First-principles data

formula & functional & remark & log10 of the desorption rate constant in s⁻¹ (200 °C) & log10 of the desorption rate constant in s⁻¹ (300 °C) & log10 of the desorption rate constant in s⁻¹ (400 °C) \\
\hline
Mo(110) with adsorbed CO$_{2}$ & detailed balance with unit sticking on RPBE//rev-vdW-DF2 & the same calculation in rev-vdW-DF2 missed its lab check on binding energies & 10.5 & 11.6 & 12.3 \\